DFT results

## Al$_2$SiO$_5$ (Pnnm), substitutional Fe impurity at the Al site (5-fold site), site fraction 1/16
MS-PBEl results
net spin moment of the cell: 2.999 μB
largest spin moment on one atom: 2.703 μB

## ZrSe$_2$Br$_2$ (P$\bar{1}$), neutral native Br interstitial, 30 atoms per supercell
rVV10 results
net spin moment of the cell: 0.998 μB
largest spin moment on one atom: 0.232 μB

## In4P2AsSb (P-4m2), Si substituting for Sb, 1 in 4
r²SCAN results
remark: doubtful
net spin moment of the cell: 0.333 μB
largest spin moment on one atom: 0.122 μB

## Ba$_4$O$_3$ (P$\bar{4}$3m), substitutional As impurity at the O site, site fraction 1/12
r²SCAN results
net spin moment of the cell: 1 μB
largest spin moment on one atom: 0.023 μB

## rutile SnO$_2$ (P4$_2$/mnm), substitutional Au impurity at the Sn site, site fraction 1/8
SCAN+rVV10 results
remark: doubtful
net spin moment of the cell: 0.500 μB
largest spin moment on one atom: 0.215 μB

## Ga$_3$InN$_2$As$_2$ (R3m), substitutional O impurity at the N site (next to 4 Ga), 25% O-doped
r²SCAN+D3(BJ)-ATM results
remark: doubtful
net spin moment of the cell: 0.240 μB
largest spin moment on one atom: 0.061 μB

## ordered Mg$_{0.25}$Zn$_{0.75}$O (Cc), substitutional Cu impurity at the Zn site (site 3 of 3), site fraction 1/12
r²SCAN results
net spin moment of the cell: 1 μB
largest spin moment on one atom: 0.671 μB

## In$_7$TiAs$_5$Sb$_3$ (Cm), middle pair
r²SCAN results
net spin moment of the cell: 1.926 μB
largest spin moment on one atom: 0.885 μB